First-principles data

compound; symmetry; system; functional; result; experiment
MgZrBi; P4/nmm; -; r²SCAN; "shear modulus of elasticity 37 GPa; modulus of elasticity in tension 95 GPa"; -
Ba₃CCl₄O₃; Pnma, #62; -; HSE06; calculated direct band gap 6.51 eV; -
tetragonal dizinc titanate; -; -; Boltzmann equation in r²SCAN; "coherence fraction κ_C/(κ_P + κ_C) at room temperature from r2SCAN BTE calculations 14.72 %; lattice thermal conductivity anisotropy ratio κ_max/κ_min at room temperature (BTE, r2SCAN) 1.01; smallest principal value of the lattice thermal conductivity tensor at room temperature from the Boltzmann transport equation with r²SCAN 5.14 W/m·K; r2SCAN BTE mode-averaged phonon linewidth normalized by frequency at room temperature 4.54 %; average κ_L (r2SCAN, 300 K) 5.16 W/m·K"; -
Li₃NbS₄; P-43m, #215; -; r²SCAN+rVV10; net magnetization 0.00 μB/atom; -
AuZn₂; I4/mmm, #139; -; r²SCAN; calculated band gap 0.00 eV; -
cubic BaFeO₃; -; -; r²SCAN; "crystallographic density D_x 6.55 g/cc; energy relative to competing phases 67 meV atom⁻¹; cohesive energy (E_coh) 5.24 eV/atom; total density of states (TDOS) at E_F 0.11 per eV per atom"; BaFeO3 (perovskite type): density = 6.303 g/cm³ (X-ray cell volume)
MnPd₇; Fm-3m, #225; -; r²SCAN; net magnetization 0.80 μB/atom; -
Ca₄InRh; P-1, #2; (1-10) surface; r²SCAN; work function φ 2.97 eV; -